Simulation summary

r2SCAN+rVV10 predicts that the reaction P-O + HBr → P-Br + H-O of one molecule with one P-O bond in P-doped silica glass (PSG, atomic P/Si = 1/8, Si$_{32}$P$_4$O$_{74}$ supercell) (in the product formed at one bond taken as typical, 1.56 Å long, attacked P 4-fold coordinated by O, leaving O attached to 1 P and 1 Si at 127° from the bond) (remark: the glass is a bond-switching model) has a distance between the attacked P and the leaving O of 3.13 Å, an interatomic distance from the attacked P center to the Br of the reacting molecule of 2.19 Å, a r(Br_mol···H_transferred) of 5.41 Å and a separation between the departing oxygen and the hydrogen being transferred of 0.97 Å.